First-principles data

GGA-PBEsol run on BaRh2Al2 (I4/mmm) finished: magnetic moment = 0.00 μB/atom
r²SCAN run on SrGaSbO (R3m) finished: magnetic moment = 0.00 μB/atom
r²SCAN run on LiPd2H2 (Immm) finished: magnetic moment = 0.00 μB/atom
r²SCAN run on KSrF3 (R3c) finished: magnetic moment = 0.00 μB/atom
r²SCAN+rVV10 run on Na2InAlTe4 (I-4) finished: magnetic moment = 0.00 μB/atom
r²SCAN+rVV10 run on Ag3CuI3Br (R3m) finished: magnetic moment = 0.00 μB/atom
r²SCAN+rVV10 run on K2BaBr4 (I-42d) finished: magnetic moment = 0.00 μB/atom
r²SCAN run on Bi2InS4 (R-3m) finished: magnetic moment = 0.00 μB/atom
vdW-DF3-opt2 run on tetradymite-type Sb2Te2Se (R-3m) finished: magnetic moment = 0.00 μB/atom
r²SCAN+U run on MnF4 (I-42d) finished: magnetic moment = 0.00 μB/atom
r²SCAN+rVV10 run on CsPd2Bi2 (I4/mmm) finished: magnetic moment = 0.00 μB/atom
r²SCAN run on PmInTe2 (R-3m) (remark: 4f moments left out) finished: magnetic moment = 0.00 μB/atom
r²SCAN+U run on Ba2CoMoO6 (Fm-3m) finished: magnetic moment = 0.00 μB/atom
r²SCAN run on Th3GeC (Pm-3m) finished: magnetic moment = 0.00 μB/atom
r²SCAN run on Na2Be2AsP (Pmma) finished: magnetic moment = 0.00 μB/atom
GGA-PBEsol run on K3Tl5Cu12Te16 (P4/mmm) finished: magnetic moment = 0.00 μB/atom
r²SCAN+rVV10 run on Sr2H2IBr (P4/nmm) finished: magnetic moment = 0.00 μB/atom
r²SCAN+D4 run on pilsenite (Bi4Te3) finished: magnetic moment = 0.00 μB/atom
r²SCAN run on Li3AuN6 (P3m1) (remark: the magnetic order is undecided) finished: magnetic moment = 0.04 μB/atom
r²SCAN run on Sr2IrH4 (I4/mmm) finished: magnetic moment = 0.00 μB/atom
r²SCAN run on CsNa2CuO2 (Pnnm) finished: magnetic moment = 0.00 μB/atom
r²SCAN+rVV10 run on RbVCl3F3 (R3m) finished: magnetic moment = 0.00 μB/atom
r²SCAN run on Hf3Mo2Ga3H (P63/mcm) finished: magnetic moment = 0.00 μB/atom
r²SCAN+D4 run on LiCd2Br2Cl3 (P3m1) finished: magnetic moment = 0.00 μB/atom